When Hf₂Co₂SbAs (I-42d, No. 122) is calculated with HSE, the theoretical energy gap is 1.59 eV.